DFT results

ruthenium, neutral Ru interstitial (Ru_i), 36-site supercell; PBEsol; largest host-atom relaxation distance: 0.365 Å